When Cs6Na2Pb [No. 225] is calculated with r2SCAN+rVV10, the crystal density is 2.37 g/cm^3 and the cohesive energy per atom is 1.11 eV per atom.

We ran PBE on TaWSi [No. 189] and found that its crystal density is 14.02 g/cm^3, its energy above the convex hull of competing phases is -22 meV atom⁻¹, its cohesive energy per atom is 7.45 eV per atom and its total DOS at the Fermi energy is 0.32 per eV per atom.

We ran r2SCAN on ScCrSe2S [P-1] and found that its crystal density is 4.55 g/cm^3 and its cohesive energy per atom is 4.51 eV per atom.

We ran r2SCAN on NaMgMnGe2 [No. 129] and found that its crystal density is 3.97 g/cm^3, its cohesive energy per atom is 2.87 eV per atom and its total DOS at the Fermi energy is 0.282 per eV per atom.

We ran r2SCAN+rVV10 on CdSb7As [No. 8] (no spin) and found that its crystal density is 6.59 g/cm^3, its cohesive energy per atom is 2.66 eV per atom and its total DOS at the Fermi energy is 0.064 per eV per atom.

We ran r2SCAN on ErScO3 [No. 161] (no spin) and found that its crystal density is 6.84 g/cm^3.

When HfGeTe4 [C2/m] is calculated with r2SCAN+rVV10, the crystal density is 6.39 g/cm^3, the energy above the convex hull of competing phases is 84 meV atom⁻¹ and the cohesive energy per atom is 3.91 eV per atom. As measured, HfGeTe4 (orthorhombic, Cmc21) has a density of 7.35 g/cm³ (113 K, X-ray density).

When RhNbO4 [No. 109] is calculated with r2SCAN+rVV10, the crystal density is 6.46 g/cm^3, the energy above the convex hull of competing phases is -9 meV atom⁻¹ and the cohesive energy per atom is 6.11 eV per atom.

We ran r2SCAN on VS3 [No. 40] and found that its crystal density is 2.37 g/cm^3 and its cohesive energy per atom is 4.08 eV per atom.

When Ba2CoTeO6 [No. 225] is calculated with r2SCAN+U, the crystal density is 6.82 g/cm^3 and the energy above the convex hull of competing phases is -61 meV atom⁻¹.

We ran r2SCAN on ZrRuRhSn [No. 216] and found that its crystal density is 10.14 g/cm^3, its energy above the convex hull of competing phases is 62 meV atom⁻¹, its cohesive energy per atom is 5.86 eV per atom and its total DOS at the Fermi energy is 0.38 per eV per atom.

When SrHf2TaS6 [No. 12] is calculated with r2SCAN, the crystal density is 5.74 g/cm^3, the cohesive energy per atom is 5.76 eV per atom and the total DOS at the Fermi energy is 0.26 per eV per atom.

When NaVMoO6 [No. 11] is calculated with r2SCAN, the crystal density is 3.78 g/cm^3, the energy above the convex hull of competing phases is -7 meV atom⁻¹ and the cohesive energy per atom is 5.48 eV per atom.

We ran r2SCAN on AgGaSiSe4 [No. 82] and found that its crystal density is 4.98 g/cm^3 and its cohesive energy per atom is 3.46 eV per atom. When AgGaSiSe4 (orthorhombic) is measured, the density is 5.003 g/cm³ (180 K, calculated from X-ray cell).

When CaHI [P4/nmm] is calculated with rev-vdW-DF2, the crystal density is 4.00 g/cm^3 and the energy above the convex hull of competing phases is -32 meV atom⁻¹. Experiment gives CaHI (P4/nmm) a density of 3.76 g/cm³ (PbFCl type).

When La7Mo7O30 [R-3] is calculated with r2SCAN+U, the crystal density is 6.09 g/cm^3 and the energy above the convex hull of competing phases is 1 meV atom⁻¹.